r2SCAN+rVV10 predicts that the reaction O-H* + Hf(MeCp)2Me(OMe) → O-Hf(MeCp)2(OMe)* + CH4 (Hf(MeCp)2Me(OMe) = methoxo(methyl)bis(methylcyclopentadienyl)hafnium) on amorphous SiO2 surface with an OH density of 4.1 nm⁻² (1.45 nm² cell) (remark: one patch of a glass that a learned potential made; the reference surface relaxed to a lower form; the slab has a lower form) has a d_Hf-O (new bond, product state) of 2.08 Å.
r2SCAN+rVV10 gives the reaction O-H* + HfCpCl3 → O-HfCl3* + CpH (HfCpCl3 = trichloro(cyclopentadienyl)hafnium) on amorphous HfO2 surface with an OH density of 6.7 nm⁻² (1.19 nm² cell) (remark: one patch of a glass that a learned potential made) a d_Hf-O (new bond, product state) of 1.86 Å.